First-principles data

With BEEF-vdW, we obtain for AsYZr (I4/mmm, tetragonal) a cell volume per atom of 22 A^3/atom.

With DFT-PBEsol, we obtain for CaLiS3Sc (C2/m, monoclinic) an electron effective mass m* of 0.45 mₑ.

Calculations on Ge3MgO4 (I4mm, tetragonal) with MVS (remark: doubtful) yield a harmonic mean of the directional hole effective masses of 1.514 mₑ.

With r2SCAN+D3(BJ), we obtain for Be5CdS5Se (P3m1, trigonal) an electron effective mass m* of 0.85 mₑ.

Calculations on GaNiRu2 (P4/mmm, tetragonal) with DFT-r2SCAN yield an elastic Debye temperature θD of 468.6 K.

Calculations on AuCdCsTe2 (Cmme, orthorhombic) with DFT-HSE06 yield a mass per unit volume of 6.054 g/cm^3, an average nearest-neighbor distance ⟨dNN⟩ of 2.939 angstrom, an a-axis lattice constant of 7.158 angstrom, a lattice constant b of 15.14 angstrom, a cell parameter along the c axis of 7.062 angstrom and a ⟨d⟩ from the Cd site to its 4 NNs of 2.883 angstrom.

With DFT-r2SCAN, we obtain for brownmillerite barium indium oxide (-1.2% [100] uniaxial strain) a static dielectric constant κ of 14.

With DFT-r2SCAN, we obtain for double perovskite Ba2YSbO6 (Fm-3m) a cell volume per atom of 15 A^3/atom.

With OFR2, we obtain for Ag2Al2La (I4/mmm, tetragonal) (at 1.5 GPa) a density of states within about 0.2 eV of the Fermi energy of 0.608 states/eV per atom.

With DFT-HSE06, we obtain for LaNiZnGa (R3m) a cell volume per atom of 20 A^3/atom.

With HSEsol, we obtain for beta-beryllium monoxide (at 10 GPa) a computed Eg^dir of 9.407 eV. Experimentally, BeO (P63mc) at ambient pressure has a band gap of 10.6 eV.

With GFN1-xTB (tight binding), we obtain for Al3AsP2 (I-4m2, tetragonal) (remark: without LO-TO splitting) a highest optical phonon frequency at Γ of 406 cm^-1.

With MACE-MPA-0 (machine-learned potential), we obtain for AgCu2Pt (P4mm, tetragonal) a lowest zone-centre optic mode frequency (negative when imaginary) of 83.07 cm^-1.

With DFT-r2SCAN, we obtain for C2HfNb (P4/mmm, tetragonal) a density of states within about 0.2 eV of the Fermi energy of 0.275 states/eV per atom and a mean carrier speed at the Fermi energy of 7.659 10⁵ m/s.

With DFT-HSE06, we obtain for In3Al2P2Sb3 (R3m) a cell volume per atom of 29 A^3/atom.

With r2SCAN+D3(BJ), we obtain for BrCl3Cs2I2Sn (Fmm2, orthorhombic) (remark: without LO-TO splitting) a highest optical phonon frequency at Γ of 280 cm^-1.